Computed values

[RPBE+D3] Ce2BeAs2Te (P-6m2): largest local magnetic moment (spin contribution) = 0.920 μB
[PBE] Mn2TeSe (P3m1), magnetic ordering: ferromagnetic: largest local magnetic moment (spin contribution) = 4.229 μB
[PBE+U] GaCrO3 (R3c), on the lattice of InCrO3: largest local magnetic moment (spin contribution) = 3.068 μB
[LDA+U] rutile-type nickelous fluoride: largest local magnetic moment (spin contribution) = 1.794 μB; vs experiment: ordered moment 2 μB (rutile, for Ni)
[r2SCAN] MnK2PI (Ima2), magnetic ordering: ferromagnetic: largest local magnetic moment (spin contribution) = 4.130 μB
[PBE] FeAlBi2O6 (R3): largest local magnetic moment (spin contribution) = 3.957 μB
[PBE+U] TlMnVF6 (P321): largest local magnetic moment (spin contribution) = 4.680 μB
[r2SCAN] CaTi2Mn2O9 (Pmmn): largest local magnetic moment (spin contribution) = 2.790 μB
[r2SCAN] Bi4Pt4GdLa3 (P-43m), -0.75% uniaxial deformation along [001]: largest local magnetic moment (spin contribution) = 6.827 μB
[PBE] MnP2FeO6 (R3), -1.5% biaxial strain in the (0001) plane, other dimensions held: largest local magnetic moment (spin contribution) = 3.890 μB, energy difference ΔE with respect to the unstrained lattice = 2.059 meV atom⁻¹, average in-plane normal stress (+ tensile, − compressive) = -1.441 GPa
[r2SCAN] manganous chloride (C2/m), under +3% shear between [010] and [100]: largest local magnetic moment (spin contribution) = 4.413 μB
[r2SCAN] CrInSrF6 (P-31c): largest local magnetic moment (spin contribution) = 2.870 μB